Computed values

r2SCAN+D3(BJ) run on monoclinic La5Ga2 (space group #15) finished: density of states within about 0.4 eV of the Fermi level = 1.086 states/eV per atom